{"compound": "MoSSe bilayer sliding from AbA BcB to AbA CaC stacking, lower layer S-Mo-Se and upper layer Se-Mo-S from the bottom", "system": "compressive normal stress of 2 GPa across the layers, letters run bottom to top, capital letters denote anions", "method": "r2SCAN+rVV10", "remark": "not checked against measurements", "lattice const. (fixed to the 1L value) [angstrom]": 3.236, "unsigned potential step across a free-standing MoSSe layer on this lattice [V]": 0.741, "change in the electrostatic potential discontinuity, top-side minus bottom-side vacuum [mV]": 116.1, "out-of-plane 2D switchable polarisation (magnitude of ΔPz/2) [pC/m]": 0.514, "interlayer sliding barrier [meV per unit cell]": 24.33, "areal sliding energy barrier [meV Å⁻²]": 2.684}
{"compound": "a 6-layer stack of WSe2 in AbA BcB AbA CaC BcB CaC stacking", "system": "sites lettered from the bottom, anions in capitals", "method": "rev-vdW-DF2", "remark": "not checked against measurements", "lattice const. (fixed to the 1L value) [angstrom]": 3.299, "electrostatic potential difference (vacuum above minus vacuum below) [mV]": 53.3, "out-of-plane dipole moment per unit area P_2D (positive upward) [pC/m]": 0.472}
{"compound": "5-layer stack of InSe in AbbA BccB CaaC BccB CaaC stacking", "system": "site order: bottom to top, uppercase = anion", "method": "DFT (LDA)", "remark": "not checked against measurements", "lattice const. (fixed to the 1L value) [angstrom]": 3.951, "electrostatic potential difference (vacuum above minus vacuum below) [mV]": -22.1, "out-of-plane dipole moment per unit area P_2D (positive upward) [pC/m]": -0.196}
{"compound": "PtSSe over SnS₂ (Se, Pt and S planes from the bottom up) under AbC AcB-to-AbC BaC sliding", "system": "site order bottom to top, uppercase = anion, coherently strained layers", "method": "rev-vdW-DF2", "remark": "not checked against measurements", "cell parameter a [angstrom]": 3.651, "change in the electrostatic potential discontinuity, top-side minus bottom-side vacuum [mV]": -215.3, "out-of-plane 2D switchable polarisation (magnitude of ΔPz/2) [pC/m]": 0.953}